DFT results

We ran r²SCAN+rVV10 on the band of the scissor of CH2 bonded to C and three Mo (one mode per cell) at the reacting site before the step Et* → CH2=CH2* + H* (earlier: Et is adsorbed alone) on clean (110) surface of molybdenum (1.1 nm² surface cell) (remark: such values missed their lab check in r2SCAN+rVV10) and found that its harmonic vibrational wavenumber ν̃ is 1313 1/cm and its harmonic frequency ω of the deuterated analog (D for H) is 992 1/cm. When the etch step (*Ge)GeF3 + H2O(g) → *GeH + GeF3(OH)(g) (H2O breaking the last Ge-Ge back bond; once the site has reacted with 2 F2) on slab of Ge(110) whose top-layer atoms are each capped with one F (cell area 1.36 nm²) is calculated with rev-vdW-DF2//r²SCAN+rVV10 (remark: r2SCAN+rVV10 missed its lab check on barriers; a higher saddle may lie on the way; the saddle covers only a later part of the step), the forward barrier from the adsorbed state is 0.83 eV, the relative TS energy (separated reactants = 0) is 0.19 eV and the effective activation energy Ea,eff (largest rise from any state to any subsequent state, desorption included) is 0.83 eV. When the removal of one surface atom as ZrBr4(g) on rearranged bare monoclinic ZrO2(001) after adsorption of 8.4 HBr/nm² (1.07 nm² supercell) is calculated with r²SCAN+rVV10 (remark: not checked against measurements; a rebuilt layer, which a real surface needn't reach; an upper bound), the lowest removal energy found among the sites, with any ligands supplied by the surface is 3.06 eV. We ran PBEsol on r²SCAN+rVV10 geometries on a shorted metal-ferroelectric-metal structure of Pca2_1 Hf0.5Zr0.5O2(001) with N-terminated WN(0001) as top and bottom electrodes (tFE = 8 cation layers, ordered alloy, WN (NiAs type) strained to match the FE, single domain, abrupt electrode/FE interfaces, P = 0 for cubic fluorite) (remark: not checked against measurements; the electrode is strained by up to 7.2%; the relaxation didn't fully converge; an electrode reconstructed) and found that its out-of-plane electric field Ez inside the film (negative if antiparallel to P) is 10.4 MV/cm. We ran r²SCAN+rVV10 on the reaction O-H* + SiI4 → O-SiI3* + HI (first ligand exchange) on hydroxylated monoclinic HfO2(-111), with 2.3 terminal OH and 2.3 bridging OH per nm² (1.31 nm² cell) (remark: the reference surface relaxed to a lower form; the surface rearranged as it relaxed) and found that its change in outward dipole moment per cell from the pre-reaction to the post-reaction surface (any gaseous product removed) is -0.17 e Å. When the recoil ejection of H2O from the surface of OH-terminated a-SiO2, reconstructed, then dosed with HCl at 1.4 nm⁻² (single trajectory, 1.096 eV kick to the whole H2O along the outward normal, not covalently bound, O 2.30 Å below the topmost atom, 1.45 nm² surface cell at 0 K) is calculated with r²SCAN molecular dynamics (remark: may be off, as the trajectory didn't conserve energy well; a learned potential made the glass), the restoring force on the H2O group at t = 16.3 fs is 0.19 eV/Å, the restoring force on the H2O group at t = 31.3 fs is 0.04 eV/Å, the restoring force on the H2O group at t = 47.8 fs is 0.26 eV/Å, the restoring force on the H2O group at t = 65.09 fs is 0.30 eV/Å, the restoring force on the H2O group at t = 83.91 fs is 0.29 eV/Å and the restoring force on the H2O group at t = 104.91 fs is 0.19 eV/Å. When aniline adsorbed on GaAs(110), with one OH on each top Ga and one H on each top As (coverage 0.74 per nm², intact) is calculated with RPBE-D3//r²SCAN+rVV10 (remark: not checked against measurements; the clean slab may have lower forms; a bond of the surface opens), the electronic adsorption energy ΔE_ads, exothermic negative is -0.75 eV. When the (Zn_Ga–Va_P) defect complex in GaP (gallium phosphide) (defect charge of 0) is calculated with r²SCAN (remark: such values missed their lab check, which had only other elements; one k-point can split like atoms by about 0.3 eV), the initial-state EB(defective) − EB(pristine) for Ga 2p, averaged over 3 atoms 4.7 Å from the defect center is -0.06 eV and the initial-state EB(defective) − EB(pristine) for P 2p, averaged over 2 atoms 5.0 Å from the defect center is -0.03 eV. We ran r²SCAN on HSE06 geometries on a Re_Ti center in rutile TiO2 (P4_2/mnm) (charge 0, spin 3/2, about D2h symmetry, nucleus: Ti with 6 O at 1.93 to 1.99 Å, 3.58 Å from the atom with the most spin, mean of 4 alike) (remark: not checked against measurements) and found that its nuclear quadrupole coupling constant CQ of ⁴⁷Ti is -18.7 MHz. When a Zn atom (neighbours O at 1.86, 1.91 and 1.94 Å; nearest metal Zn at 2.76 Å; 2.15 Å from the defect) at an O vacancy (charge +2; the missing O was bonded to 3 Zn; nearest metals Zn at 2.1 Å, Zn at 2.7 Å, Zn at 2.7 Å, Ga at 3.2 Å and Zn at 3.3 Å) in a-Ga-Zn-O (cation ratio Ga:Zn = 1:2) is calculated with r²SCAN (remark: not checked against measurements; a learned potential made the glass; includes a lasting rearrangement of the glass; without the cell's charged background, about 0.2 eV higher per unit of positive charge; with the core hole its sign may differ), the initial-state Zn 1s core-level binding energy shift relative to the Zn average in the defect-free film is 0.93 eV and the initial-state chemical shift of the Zn 1s XPS binding energy from the same atom's defect-free value is 1.36 eV. We ran PBE0-D3(BJ) on r²SCAN+rVV10 geometries on the reaction Si-O + NH3 → Si-NH2 + H-O of one molecule with one Si-O bond in amorphous La2Si2O7 network (for a representative 1.61 Å bond between the Si under attack (bound to 4 O) and the leaving-group O (bound to 1 Si and 2 La, at 95° and 139° to the bond)) (remark: a learned potential made the glass; the attacked bond doesn't fully break) and found that its calculated HOMO–LUMO gap of the transition-state cell at Γ is 6.66 eV and its calculated zone-center band gap of the reacted supercell is 6.56 eV. We ran DD-r²SCAN on C on O's site next to Y on Al's site in α-Al2O3 (R-3c) (in its lowest form at each charge) (remark: the supercell may bias an open shell's anisotropy; not checked against measurements) and found that its dE_f/dε_∥ ((001) biaxial strain, tension positive, charge state -1, EF = E_VBM) is -721 meV/%, its strain derivative of the defect formation energy for uniaxial stress along [100] (tensile strain positive), charge state -1, EF at the VBM, minimum over defect orientations is -269 meV/% and its maximum strain derivative of the defect formation energy over orientations, uniaxial tension along [100], charge state -1, Fermi level at the VBM is -244 meV/%. We ran ωB97M-V//ωB97X-D3(BJ) on the gas-phase dissociative electron attachment e⁻ + GeH3(hmds) → GeH2(hmds)⁻ + H (hmds: bis(trimethylsilyl)amido) (remark: not checked against measurements) and found that its thermochemical threshold Eth(0 K) is 1.46 eV. We ran r²SCAN-D4/SMD//B3LYP-D4 on F⁻-induced Ge-H bond rupture in the Ge(SiH3)3-H cluster of SiGe, with NH4⁺, in water (3 additional explicit water molecules, 1 M preassociated etchant, direct pathway without adduct formation) (remark: this method missed its lab check; the change with temperature is unreliable; ωB97M-V's barriers for Ge and SiGe are far above those from measured etch rates) and found that its log10(k_Eyring/s⁻¹) per bond at 80 °C with 1 mol/L pre-associated etchant is -8.9. We ran PBEsol ΔSCF on HSE06 geometries on an O atom (bonded to 1 C at 1.44 Å and 1 Al at 1.75 Å with an angle of 138°; 2.4 Å from the defect's centre; 0.5 Å into the amorphous Al2O3 from the interface at the C face (000-1) of 4H-SiC) at an O vacancy (charge -1; spin moment 1 μB; 1.8 Å into the amorphous Al2O3 from the interface at the C face (000-1) of 4H-SiC) in a stack of Al2O3/4H-SiC(0001) (remark: atoms' shifts narrowly missed their lab check; one small model of the interface; the mean of any spin-split line) and found that its ΔBE(O 1s) vs. the interior mean of defect-free amorphous Al2O3 is -0.69 eV. We ran RPBE//rev-vdW-DF2 on the reaction Al(acac)Cl* → AlCl* + acac* on Al-terminated Ni2Al3(10-11) (acac: acetylacetonate) (remark: this method puts whole depositions too far uphill) and found that its energy of reaction with all species adsorbed separately is 0.04 eV. When the (Va_N–H_i) defect complex in zinc-blende BN (charge +1, spin 1/2, about C3v symmetry, nucleus: N with 4 B at 1.49 to 1.58 Å, 2.98 Å from the atom with the most spin, mean of 3 alike) is calculated with HSE, the ¹⁴N principal hyperfine coupling constant (smallest in magnitude) is 1.08 MHz, the intermediate-magnitude principal value of the ¹⁴N hyperfine tensor is 1.22 MHz, the principal ¹⁴N hyperfine coupling constant of largest magnitude is 4.84 MHz and the core contribution to A_iso(¹⁴N) is -0.71 MHz. We ran DD-RSH-CAM on a Mn_i center in InN (indium nitride) (remark: this charge state isn't settled) and found that its shortest Mn–N separation, defect charge +2 is 2.11 Å. We ran r²SCAN on Co at the Σ5(001) twist GB in fcc Ir (on Ir sites, solute coverage 2.71 atoms/nm²) (remark: the functionals differ on the solute's moment) and found that its cobalt solute magnetic moment is 1.86 Bohr magnetons. We ran HSE06 (partly with r²SCAN force constants) + T-matrix and Boltzmann transport on a Cr_C center in 4H-SiC (4H polytype, quasi-cubic (k) C site, neutral, 2 unpaired electrons, Cr relaxed off-site into an interstitial-beside-vacancy configuration, 1×10²⁰ cm⁻³, 300 K, RTA) (remark: the same calculation in r2SCAN missed its lab check; leaves out scattering by the defect's spin or reorientation; from a small supercell, whose images affect the defect strongly) and found that its phonon frequency f_50 at 50% of the accumulated κph is 2.4 THz and its mean free path below which phonons carry 50% of the heat is 2300 nm. We ran LAK on r²SCAN geometries on an O atom (bonded to 2 In and 1 Ga; 3.76 Å from the defect) at interstitial H (charge +1; as a hydroxyl; nearest metals Ga at 2.4 Å, In at 2.6 Å, Ga at 3.1 Å, Ga at 3.2 Å and In at 3.2 Å) in a-In-Ga-O (cation ratio In:Ga = 1:2) (remark: such values missed their lab check; a learned potential made the glass; includes a lasting rearrangement of the glass) and found that its ¹⁷O quadrupolar coupling constant C_Q is 5.72 MHz. When an O vacancy plus added H and F near the interface between amorphous SiO2 and the amorphous InGaZnO4 beneath it (6.4 Å from interface 1 on the amorphous InGaZnO4 side) is calculated with HSE (remark: one site in one model; a nearby site is lower; a lower state of another sort isn't counted; a lower structure may be missing; not checked against measurements), the passivation reaction energy (negative if exothermic) exchanging atoms with H2 molecules and F2 molecules, Fermi level at mid-gap of amorphous InGaZnO4 is -5.20 eV and the passivation reaction energy (negative if exothermic) from HF, Fermi level at mid-gap of amorphous InGaZnO4 is -2.29 eV. We ran r²SCAN ΔSCF on r²SCAN+rVV10 geometries on a C atom (in C2H6N; bonded to 3 H and N; one of 2 alike) of the adsorbed product of the step Hf(NMe2)4 → Hf(NMe2)3* + NMe2* on bare TiN(100) (coverage 0.86 per nm²) (remark: not checked against measurements; the program warned about the relaxation's electronic state; the product may have lower forms; the hole is probably overscreened in this small cell) and found that its core-level C 1s binding-energy shift (relative to C bonded to 3 H and N in gaseous Hf(NMe2)4, a mean over 8 such atoms, after adding the adsorbate-free surface's work function) is -2.00 eV and its final-state (screening) part of the C 1s shift (relative to C bonded to 3 H and N in gaseous Hf(NMe2)4, a mean over 8 such atoms, after adding the adsorbate-free surface's work function) is -1.96 eV. We ran ωB97X-D3(BJ) on the transition state of the gas-phase abstraction Cu(iPr-amd) + NH2 → Cu(CH3CH(CH3)NC(CH2)NCH(CH3)CH3) + NH3 (doublet path; iPr-amd: N,N'-diisopropylacetamidinate) and found that its imaginary frequency ν‡ (absolute value) is 1492 1/cm, its length of the additional Cu-N bond between the two reactants is 1.98 Å, its Mayer bond order of the additional Cu–N bond between the two reactants is 0.61, its Σq_Hirshfeld (atoms of reactant 1) is 0.19 e and its integrated spin density on the atoms of reactant 1 is 1.00.